Computed values

Task: estimate the r2SCAN meta-GGA result for Lu2O2(O2) (C2/m).
Answer: calculated energy gap 4.30 eV

Task: estimate the r2SCAN meta-GGA result for Sr2Mg3H10 (C2/m).
Answer: calculated energy gap 3.44 eV

Q: What does r2SCAN meta-GGA give for weberite-type Ag2Te2O7?
A: The calculated energy gap is 0.00 eV.

Q: What does r2SCAN meta-GGA give for Sr3RuO6 (R-3)?
A: The calculated energy gap is 0.00 eV.